[BLYP+U] NiHgF3 in Pm-3m, spins alternating (001) planes: near-Fermi-level density of states (DOS, window half-width ≈ 0.4 eV) = 0.343 states/eV per atom, largest local magnetic moment (spin contribution) = 1.878 Bohr magnetons
[MS2] NiAl2 in P-3m1, +1.5% biaxial strain in the (0001) plane: calculated Eg = 0.00 eV
[SCAN] Co3Pd2 in I4/mmm, no spin: near-Fermi-level density of states (DOS, window half-width ≈ 0.4 eV) = 2.109 states/eV per atom
[GGA-PBE] δ-vanadium nitride (remark: without LO-TO splitting): top zone-centre optical mode = 359 1/cm
[GGA-PBEsol] Th2Co17 in R-3m, -1.5% uniaxial strain along [11-20]: magnetic moment per atom = 1.21 μB/atom [expt.: unstrained Th2Co17 (Th2Zn17 type, R-3m): saturation moment per atom = 1.27 μB (0 K)]
[rev-vdW-DF2] Mo4SeTe7 in P3m1, +1% biaxial strain in the (0001) plane: length of lattice vector a = 3.540 Å, lattice parameter c = 27.72 Å, density = 7.486 g/cm^3, ⟨dNN⟩ = 2.708 Å, shortest Te nearest-neighbour distance = 2.731 Å, first-shell Te bond distance (max.) = 2.741 Å
[Stillinger-Weber (force field)] HgZnS2 in P3m1 (remark: without LO-TO splitting): top zone-centre optical mode = 449 1/cm
[LDA] TlAlPAs in R3m: density = 5.748 g/cm^3, ⟨dNN⟩ = 2.471 Å, length of lattice vector a = 4.088 Å, lattice parameter c = 20.20 Å, average of the 4 shortest interatomic distances from the Tl site = 2.591 Å
[GGA-PBE] SrPbDySbO6 in F-43m, on the lattice of SrBaDySbO6: magnetic moment per atom = 0.50 μB/atom
[PET-MAD-S 1.6 (machine-learned potential)] wurtzite copper(I) chloride in P63mc: heat of formation = -0.56 eV per atom [expt.: CuCl (F-43m): formation enthalpy = -134 kJ/mol, or -0.694 eV/atom (298.15 K)]
[GGA-PBE] MgZn4O5 in R3m, -1.5% biaxial strain in the (0001) plane: atomic volume = 12.1 Å^3/atom
[r2SCANh] Al3PAs2 in P3m1, on the lattice of Ga3PAs2: calculated minimum direct energy gap = 3.308 eV
[r²SCAN] YSi2NbO8 in I-4m2 (remark: doubtful: it includes the strain energy of another functional's geometry): heat of formation = -3.20 eV per atom
[GFN1-xTB (tight binding)] TiSi4C5 in P3m1: lowest zone-center optical phonon frequency (negative if imaginary) = 99.71 1/cm
[GGA-PBEsol] BaPbZr2O6 in P4/mmm: calculated minimum direct energy gap = 3.284 eV
[PET-MAD-S 1.6 (machine-learned potential)] Na2CsS3 in Amm2: heat of formation = -1.00 eV per atom